We ran r²SCAN+rVV10 on one NO molecule in amorphous-phase As2Se3 (remark: not checked against measurements; a learned potential made the glass; the search can miss sites where the gas takes an electron or reacts; in some cells a lower path may be missing, or what the saddle joins is unconfirmed, or the gas is partly an ion, which semilocal DFT favours, or the gas only turns or shifts at the saddle, or the barrier is only a lower bound for its path) and found that its median activation energy of permeability for 5 model cells (peak of the lowest-barrier path across the glass, gas-phase reference) is 0.44 eV, its permeation barrier height ΔE‡ + ΔZPE (highest point of the easiest path through the glass minus the free gas, median of 5 cells) is 0.47 eV, its migration barrier from the lowest-energy site to the highest saddle point on the most favorable path through the glass, median across 5 simulation cells is 0.80 eV and its ZPE-corrected Ea for diffusion (energy maximum on the lowest-barrier route through the amorphous solid, relative to the deepest site, median of 5 cells) is 0.80 eV.